DFT results

| Formula | Space group | Method | Electron–phonon contribution to dE_g/dT near 300 K (r2SCAN phonons, no thermal expansion) [meV/K] |
|---|---|---|---|
| rock-salt SrO | - | DFT (r2SCAN) | -0.390 |
| TlCaBr3 | Cmcm | DFT (r2SCAN) | -1.291 |
| CaSnO3 | Cmcm | DFT (r2SCAN) | -0.773 |
| ZnAlAsSe | R3m | DFT (r2SCAN) | -0.431 |